{"formula": "amorphous InGaZnO4 of low density (5.53 g/cm³)", "case": "Zn atom (bonded to 4 O; 3.42 Å from the defect) at an O vacancy holding one H (charge -1; as H on metal; the missing O was bonded to 1 In and 2 Ga; nearest metals Ga at 1.6 Å, In at 2.1 Å, Ga at 2.5 Å, Zn at 3.4 Å and In at 3.5 Å)", "xc": "r2SCAN", "remark": "such values missed their lab check; a learned potential made the glass; metals trap two of the electrons, and in HSE06 such forms are almost never as stable as charge +1; includes a lasting rearrangement of the glass", "quadrupole coupling C_Q of ⁶⁷Zn [MHz]": 14.5, "field-gradient asymmetry η": 0.34}